[WC] Pt3NiSi8 in Pm-3m: reflectivity at 589 nm = 43.71 %, n(193 nm) = 2.171, optical extinction coefficient at a wavelength of 193 nm = 2.255
[r²SCAN] Mo4Ru6CoNi in Cm: calculated band gap = 0.0 eV
[MACE-MPA-0 (machine-learned potential)] Zr3Ni4Zn2 in C2/m: Voigt–Reuss–Hill shear modulus = 31.66 GPa, Hill-averaged Young's modulus = 87.15 GPa, ν_VRH = 0.376, vL (polycrystal) = 4.583 km s⁻¹, vt (polycrystal) = 2.042 km s⁻¹, ΘD (elastic) = 274.9 K
[TM] Sn3MgN4 in Pm-3m: V/N = 13 Å³/atom
[r²SCAN] KLiZn3O4 in Cm, +1% biaxial strain in the (001) plane: a = 11.64 angstrom, lattice parameter b = 3.355 angstrom, c = 8.090 angstrom, theoretical density = 4.553 g cm⁻³, nearest-neighbor distance averaged over all atoms = 2.032 angstrom, minimum first-shell distance around K = 2.821 angstrom
[r²SCAN] Co4Ru in I4/m: magnetic moment = 1.7 μB/atom
[BEEF-vdW] W2TiTa3C3 in P3m1: near-Fermi-level density of states (DOS, window half-width ≈ 0.2 eV) = 0.500 states/eV per atom
[MACE-MPA-0 (machine-learned potential)] PdBa2S in R-3m, at the lattice parameters of Ba2PdSe: elastic constant C44 = 15.16 GPa, ν_VRH = 0.264, vL (polycrystal) = 3.162 km s⁻¹, vt (polycrystal) = 1.790 km s⁻¹, ΘD (elastic) = 178.8 K